DFT results

WHfN2(11-20) slab [No. 187], film thickness 5.8 Å by DFT (LDA) -> electron work function 4.33 eV
HfSi2, (001) film, thickness ~9 Å, Ta replacing the outermost Hf atoms by DFT-PBEsol -> electron work function 4.49 eV
Nb(001) slab, film thickness 19.6 Å by DFT (LDA) -> electron work function 3.92 eV; vs measured: work function 4.02 eV (bcc, single crystal, (001) face)
V2ScN2Br(11-20) slab [No. 187], film thickness 7.8 Å by DFT-PBE -> electron work function 3.55 eV
Li2Si(11-20) slab [No. 166], film thickness 6.5 Å by DFT-PBEsol -> electron work function 3.57 eV
IrSbS(100) slab [No. 31], film thickness 9.6 Å by revPBE -> electron work function 4.79 eV
Ga3Al2Sb5 [Imm2], (100) surface, 6.5 Å film by DFT-PBE (remark: doubtful) -> electron work function 4.54 eV
AgCuIn4 [I422], (100) surface, 10.2 Å film by DFT-PBEsol -> electron work function 4.03 eV